Compound & Symmetry & System & Method & Remark & Result \\
\hline
amorphous indium gallium oxide with an atomic In:Ga ratio of 2:1 & - & O atom (bonded to 4 In at 2.17 to 2.24 Å), defect-free quenched configuration #3 & r²SCAN with semicore states & such values missed their lab check; a learned potential made the glass & C_Q(¹⁷O) -2.95 MHz \\
amorphous In-Ga oxide (In:Ga = 1:5) & - & hydroxyl's O at interstitial H (charge -1; with two electrons trapped on metals) & r²SCAN ΔSCF & a learned potential made the glass; some sites may ionize in a larger cell; some sites aren't minima in HSE06; most sites include a lasting rearrangement of the glass; most sites are probably less stable than at charge +1 & 1σ spread of the O 1s core-level binding-energy shift over 33 sites 0.49 eV \\
atomic H adsorbed on Ru(0001) precovered with 1.9 (MeCp) per nm² & - & supercell area of 1.59 nm² & optB88-vdW//rev-vdW-DF2 & the same calculation in rev-vdW-DF2 missed its lab check on clean surfaces; the clean surface's cell may differ in width & adsorption energy difference from the bare surface (positive if weaker) -0.03 eV \\
amorphous indium gallium oxide with an atomic In:Ga ratio of 1:1 & - & In atom (bonded to 6 O; 3.92 Å from the defect) at interstitial H (charge -1; as H on metal; nearest metals Ga at 1.5 Å, Ga at 1.7 Å, Ga at 2.9 Å, In at 3.0 Å and In at 3.3 Å) & r2SCAN & not checked against measurements; a learned potential made the glass; usually not the lowest form at this charge; without the cell's charged background, about 0.2 eV higher per unit of positive charge; with the core hole its sign may differ & initial-state contribution to the In 1s binding energy shift from the average over In atoms in the defect-free film -0.56 eV; initial-state In 1s core-level binding energy shift relative to the same atom in the defect-free structure 0.05 eV \\
gas-phase silylation Cu(iPr-amd) + Si2Cl6 → Cu(SiCl3) + SiCl3N(C(CH3)(NCH(CH3)2))(CH(CH3)2) & - & iPr-amd: N,N'-diisopropylacetamidinate & ωB97M-V//ωB97X-D3(BJ) & not checked against measurements & enthalpy change from reactants to products at 298 K -107.0 kJ mol⁻¹; reaction Gibbs energy ΔrG at 100 °C and 1 bar -103.9 kJ mol⁻¹; reaction Gibbs energy ΔrG at 200 °C and 1 bar -103.9 kJ mol⁻¹; reaction Gibbs energy ΔrG at 300 °C and 1 bar -104.1 kJ mol⁻¹; reaction Gibbs energy ΔrG at 400 °C and 1 bar -104.3 kJ mol⁻¹ \\
monoclinic indium gallium zinc oxide (InGaZnO4) & P2/m & Os(Ga) defect, row-ordered Ga/Zn, charge state 0, S = 3/2, approximate Cs symmetry & PBEsol on HSE06 geometries & - & combined contribution of all gallium atoms to the net spin magnetisation 0.04 electrons; combined contribution of all indium atoms to the net spin magnetisation 0.01 electrons; combined contribution of all oxygen atoms to the net spin magnetisation 0.84 electrons; combined contribution of all osmium atoms to the net spin magnetisation 2.00 electrons; combined contribution of all zinc atoms to the net spin magnetisation 0.11 electrons \\
reaction Ni(tmeda)Cl* → Ni(tmeda)* + Cl* on Ni(111) & - & tmeda: tetramethylethylenediamine & r²SCAN+rVV10//rev-vdW-DF2 & this method puts whole depositions too far uphill & reaction energy E_rxn, non-interacting separate adsorbates -0.07 eV \\
clean (100) facet of the cubic polymorph of TaN (distorted structure) & - & Cl atom (bonded to 2 Ta of the surface) of reacted SiCl2 (split into ClSi (on N and Ta) and Cl (on Ta)), adsorbed at a surface density of 0.65 × 10¹⁴ per cm² & r²SCAN on r²SCAN+rVV10 geometries & the thin slab distorts; the surface is metastable, as it has a lower form; includes a rearrangement of the slab; other products may be lower & ground-state QTAIM charge of Cl -0.69 e; atoms-in-molecules (AIM) charge on Cl with the core vacancy present and its charge counted -0.04 e; change in adsorbate Bader electron population from the ground state to the core-hole state (overestimates electron transfer) 0.40 \\
Pt_5/(2×1)-O/W(110) (θ_O = 0.5 ML, O at 3-fold hollow sites) & - & minimum-energy surface-parallel geometry & r²SCAN+rVV10 & the flat form may be barely stable, or a saddle; the flat form isn't level & closest Pt···Pt contact within the cluster 2.71 Å; minimum distance to surface O atoms 1.95 Å; cluster charge by Bader (QTAIM) partitioning -1.93 e; net spin magnetisation of the cluster by Hirshfeld partitioning 0.0 μ_B; adhesion energy relative to the free cluster frozen in its supported geometry (positive = bound) 17.22 eV \\
gallium mononitride (GaN) & - & Mn(Ga)-B(Ga), charge 0, C1 symmetry, local vibrational mode: the 6th highest of 9, in a phonon gap & r2SCAN & - & inclination to the c axis of the motion of the boron atom in the defect 84 degrees \\
clean TiC(100) & - & ordered monolayer of the thiol C8H18S (R-SH → RS* + ½ H2, R = octyl), surface density 3.57 molecules per nm², 1 in each cell & r²SCAN+rVV10 on rev-vdW-DF2 geometries & not checked against measurements & SAM formation energy per molecule vs the unfunctionalized surface and gas-phase precursor (negative if exothermic) -1.55 eV; work function Φ of the uncoated substrate 4.57 eV \\
thermal ALD of TiN on N/Ti-terminated TiN(100) from TiCpCl3, then NH3, then H2 & - & doses: 10 Pa for 2 s then 100 Pa for 10 s then 100 Pa for 10 s, with 5 s purges & a mean-field microkinetic model on r²SCAN+rVV10//rev-vdW-DF2 (worse than guessing on published processes) & this model missed its lab check; the model lacks some of a nitride's states, so a lack of growth may be false; the model has no sink for the precursor's carbon, so any that stays limits growth; no growth of TiN; that may be false, as this functional puts deposition too far uphill & net areal density of N atoms added per cycle at 400 °C 0.023 atoms/nm²; net areal density of Ti atoms added per cycle at 400 °C 0.023 atoms/nm² \\